Computed values

| Crystal | Case | Theory | Remark | Binding energy of the Ir 4f7/2 photoemission line (zero at the Fermi level, calibrated using one measured line) [eV] | Iridium 4f7/2 core-electron binding energy shift (ΔCEBE) from the same level in the substrate [eV] |
|---|---|---|---|---|---|
| O-covered Ir(111) (0.25 ML, fcc sites, 2×2) | surface Ir atom (bonded to H and 9 Ir, and to Al of the adsorbate; 1.1 Å below the adsorbate-free surface's top heavy atom) beside reacted AlHMe2 (split into CH3Al (on Ir and O), H (on Ir) and CH3 (on O)), adsorbed at a surface density of 0.98 × 10¹⁴ per cm² | RPBE ΔSCF on r2SCAN+rVV10 geometries | its lab check passed, but had no case like this; other products may be lower | 60.56 | -0.25 |